First-principles data

We ran r2SCAN on Si on Ge's site next to interstitial O in diamond-cubic Ge in Fd-3m (at the measured lattice, charge 0, Cs symmetry) and found that its bond length O-Si (at the defect, 64-site cell, one k-point) is 1.609 Å and its net spin moment is 0 μB.

We ran r²SCAN+rVV10 on a surface O atom (bonded to Si, and to Ga of the adsorbate; 0.3 Å below the adsorbate-free surface's top heavy atom) beside the adsorbed product of the step O-Ga(NMe2)2* + H → O-Ga(NMe2)(NMeCH2)* + H2 (earlier: Ga(NMe2)3 monomer binds at O-H and loses NMe2 as HNMe2) on α-cristobalite SiO2 (101) with silanol number αOH = 4.9 nm⁻² (single silanols) (0.61 nm⁻² coverage) (remark: the product may have lower forms) and found that its bond length O-Si is 1.59 Å and its bond length O-Ga (to the adsorbate) is 1.80 Å.